| Compound | Case | Functional | Remark | Result |
|---|---|---|---|---|
| COOH on F-precovered Ru(0001) (11.8 F/nm²) | 1.02 nm² cell | RPBE//rev-vdW-DF2 | the same calculation in rev-vdW-DF2 missed its lab check on clean surfaces | formation energy (gas-phase references: H2O, CH4, H2) 2.93 eV; E_ads − E_ads(clean surface), positive if weaker 1.06 eV |
| SiH3SiHSiH3 adsorbed on the F-precovered Si-terminated C54-TiSi2(111) surface (15.4 F/nm²) | 1.36 nm² cell | r2SCAN+rVV10//rev-vdW-DF2 | the same calculation in rev-vdW-DF2 missed its lab check on clean surfaces; the surface itself rearranges; the layer rearranges into a lower form than its reference; the layer has a lower arrangement that the search missed; may include a further rebuilding of the surface | ΔE_form (ref. SiH4(g) and H2(g)) 0.39 eV; E_ads − E_ads(clean surface), positive if weaker 1.06 eV |